Calculated properties

According to r2SCAN, Ba5BeTa24O66 (space group P1) has a net magnetization of 0.00 μ_B/atom.